Computed values

## gas-phase dissociative electron attachment e⁻ + GaBr3(PMe3) → GaBr2(PMe3) + Br⁻
PBE0-D3(BJ)//ωB97X-D3(BJ) results
remark: not checked against measurements
thermochemical threshold at 0 K: 0.57 eV

## clean Cu(111), reaction MoCl5 → MoCl4* + Cl*, slab cell with a surface area of 0.88 nm²
r²SCAN+rVV10 results
remark: this method missed its lab check on barriers
activation barrier relative to the adsorbed state: 0.26 eV
TS energy relative to separated reactants: -3.57 eV

## gas-phase dissociative electron attachment e⁻ + Pt(MeCp)Me2 → Pt(MeCp)Me + CH3⁻
r²SCAN-D4//ωB97X-D3(BJ) results
remark: not checked against measurements; a ground state's spin is unsure
thermochemical threshold at 0 K: 2.59 eV

## Tl2Sr (space group P63/mmc, no. 194), relaxed using the r2SCAN functional
DFT-PBEsol results
ρ₀λ product along a (constant mean free path approximation): 35.6 ×10⁻¹⁶ Ω m²
ρλ along the c axis at constant λ: 35.8 ×10⁻¹⁶ Ω m²
ρ·λ (constant-MFP model, with ρ taken as 3/Tr σ): 35.7 ×10⁻¹⁶ Ω m²

## amorphous Al2O3 with 7.2 OH per 100 Å² of surface, reaction [C2H5O]* + Hf(NMe2)4 → NMe2* + [C2H5O]Hf(NMe2)3 (Hf(NMe2)4 = tetrakis(dimethylamido)hafnium) at a full inhibitor layer of ethanol (bound by EtOH + OH* → C2H5O* + H2O; 5.4 per nm²), less one molecule per cell,, 1.11 nm² surface unit cell, gas-phase pressure of 10 Pa
transition-state theory on HSE06-D3(BJ)//r²SCAN+rVV10 results
remark: not checked against measurements; from a constrained structure, not a true saddle; one patch of a glass that a learned potential made; the slab has a lower form; with estimated vibrations
Arrhenius activation energy of the reaction from the adsorbed state at 250 °C: 1.35 eV
log10 of the first-order rate constant for reaction of the adsorbed species, in s⁻¹, at 250 °C: -3.1
log10 k_r (reverse reaction, k_r in s⁻¹) at 250 °C: 2.1
log10 of the reactive sticking coefficient at 250 °C: -14.2

## bare W(110), inhibitor layer of (dimethylamino)dimethyl(octyl)silane (bound by SiMe2(nOct)(NMe2) → SiC11H26N* + CH3*), 1.48 nm² cell, 0.7 molecules per nm²
r²SCAN+rVV10 results
remark: this form may be reached only by further steps
work function: 3.57 eV

## Cl-adsorbed RuAl(110) (θ = 16.0 Cl/nm², initially adsorbate-free surface), A = 1.00 nm² per surface cell
rev-vdW-DF2//r²SCAN+rVV10 results
remark: a rebuilt layer, which a real surface needn't reach; r2SCAN+rVV10 missed its lab check on level shifts; r2SCAN+rVV10's magnetism here may be an artefact
work function: 7.35 eV
change in work function from the unmodified surface: 2.42 eV

## electron-impact dissociative attachment of BH(NH2)2 gas forming B(NH2)2 and H⁻
PBE0-D3(BJ)//ωB97X-D3(BJ) results
remark: not checked against measurements
thermochemical threshold at 0 K: 3.78 eV

## Hg2Rh (space group P4/mmm, no. 123), relaxed using the r2SCAN functional
DFT-HSE06 results
⟨v_F⟩: 10.6 ×10⁵ m/s

## InP (F-43m) with C on 1.56% of the P sites (3.1×10²⁰ cm⁻³), periodic array of neutral dopants, at the undoped r2SCAN+rVV10 lattice, no spin-orbit coupling
DFT-r2SCAN results
remark: the same calculation in HSE06 missed its lab check
optical band gap widening: 0.153 eV
optical (conductivity) effective mass of holes: 0.505 m₀
Drude plasma frequency: 0.914 eV

## amorphous SiO2 with 4.1 OH per 100 Å² of surface, reaction Hthd → thd* + H* (by O-H scission, opening one of the surface's Si-O bonds; Hthd = 2,2,6,6-tetramethyl-3,5-heptanedione (enol)), 1.45 nm² surface unit cell, gas-phase pressure of 10 Pa
transition-state theory on r²SCAN+rVV10 results
remark: this method missed its lab check on sticking probabilities; one patch of a glass that a learned potential made; the slab has a lower form; with estimated vibrations
log₁₀ of the Arrhenius prefactor for the surface reaction starting from the adsorbed state, in s⁻¹, at 250 °C: 12.0
log10 of the first-order rate constant for reaction of the adsorbed species, in s⁻¹, at 250 °C: -1.1

## wurtzite gallium(III) nitride, Cu replacing Ga (CuGa), q = -1, S = 1/2, no electron-phonon scattering, orientational average
HSE06 (partly with r²SCAN force constants) + T-matrix and Boltzmann transport results
remark: the same calculation in r2SCAN missed its lab check on dopants that give free carriers; the defect's scattering is probably a little low; leaves out scattering by the defect's spin or reorientation
lattice thermal conductivity at 300 K for a defect concentration of 1 × 10¹⁷ cm⁻³: 237 W/(m·K)
lattice component of the thermal conductivity at 300 K with 1 × 10¹⁸ defects per cm³: 226 W/(m·K)
lattice heat conductivity for 1 × 10¹⁹ defects per cubic centimeter at 300 K: 172 W/(m·K)
κ_latt(300 K) at a defect concentration of 1×10²⁰ cm⁻³: 77.6 W/(m·K)

## an adlayer of atomic C on Ru(10-15), 1.35 nm² cell
optB88-vdW//rev-vdW-DF2 results
average formation energy per adsorbate with respect to CH4 and H2 gases, 0.7 adsorbates/nm²: 1.15 eV
average formation energy per adsorbate with respect to CH4 and H2 gases, 3.0 adsorbates/nm²: 1.21 eV

## InGaZnO4 (amorphous), O atom (bonded to 2 Ga and 1 Zn; 3.58 Å from the defect) at interstitial H (charge -1; as H on metal; nearest metals In at 1.7 Å, Ga at 1.9 Å, Ga at 2.9 Å, In at 3.4 Å and In at 3.5 Å)
DFT-r2SCAN results
remark: not checked against measurements; a learned potential made the glass; usually not the lowest form at this charge; without the cell's charged background, about 0.2 eV higher per unit of positive charge; with the core hole its sign may differ
initial-state chemical shift of the O 1s binding energy from its mean in the defect-free film: 0.24 eV
ΔE_B(O 1s, initial state) with respect to the same site in the defect-free cell: -0.27 eV

## NiF2(110) facet, reaction Ni* + 2 F* → Ni vacancy + NiF2(g) at a top Ni atom (originally bonded to 5 F), A = 1.20 nm² per surface cell
r²SCAN+rVV10 results
remark: not checked against measurements
energy cost of releasing the etch product from the surface into the gas phase: 5.63 eV

## ZrN (zirconium mononitride) (space group Fm-3m, no. 225), slip by 1/2[1-10] on the (110) plane, 3% out-of-plane tensile strain, with work against the resulting constant stress counted in the energy
RPBE on r²SCAN geometries results
remark: not checked against measurements
γ_usf with in-plane atomic positions held fixed and relaxation along the plane normal: 764 mJ/m²